Simulation summary

DD-RSH-CAM predicts that Na1 O2 Tl1 [R3m, rhombohedral] has a theoretical E_g^dir of 2.559 eV. HSEsol+SOC gives Br1 Ca1 H1 O1 [P6₃mc, hexagonal] a theoretical E_g^dir of 5.530 eV. HSE06 predicts that Cu2 Se4 Zn1 Zr1 [I4̄, tetragonal] has a theoretical E_g^dir of 2.214 eV and a m_h* (harmonic average over directions) of 0.709 m_0. r²SCAN gives Hg1 Na2 S4 Si1 [I4̄2m, tetragonal] (uniaxial strain ε = -4.5% along [110]) a theoretical E_g^dir of 2.021 eV. HSE12s predicts that Cs1 H2 Na1 Pd1 [I4mm, tetragonal] (-0.75% (001) biaxial strain) has a theoretical E_g^dir of 1.589 eV. r2SCAN+D3(BJ) gives In1 Lu1 O3 [P2₁/m, monoclinic] a theoretical E_g^dir of 2.636 eV. r²SCAN predicts that Ti3Si4C7 [R3m] (-1% biaxial strain in the (10-10) plane) has a theoretical E_g^dir of 1.419 eV. LDA gives Ge7 Si4 Sn1 [P1, triclinic] a theoretical E_g^dir of 0.300 eV. r²SCAN predicts that Ag2 Pb1 S2 Se2 Si1 [C2, monoclinic] has a theoretical E_g^dir of 1.480 eV. HSEsol predicts that Cu2 S4 Sn1 Zn1 [P4̄2m, tetragonal] (-3.6% (001) biaxial strain) has a theoretical E_g^dir of 1.246 eV, an E_strain of 16.01 meV/atom and a direction-averaged in-plane stress σ_ip (positive for tension) of -3.746 GPa. N12-SX predicts that half-Heusler TiPtGe [F-43m] has a theoretical E_g^dir of 2.636 eV. LDA gives Ga3 N7 Sc4 [R3m, rhombohedral] a theoretical E_g^dir of 1.112 eV. GW (G0W0@PBE) predicts that AgC2N3 [Pnma] has a theoretical E_g^dir of 5.565 eV. SCAN gives Be1 Mg3 N2 O1 [P4/mmm, tetragonal] a theoretical E_g^dir of 1.986 eV. B1WC gives Al1 As1 O4 [F4̄3m, cubic] a theoretical E_g^dir of 5.899 eV. mBEEF predicts that stannite Cu₂ZnGeS₄ [I4̄2m, tetragonal] (-1.5% (001) biaxial strain) has a theoretical E_g^dir of 0.970 eV. As measured, unstrained Cu2ZnGeS4 (stannite, I-42m) has a band gap of 2.25 eV (300 K, direct).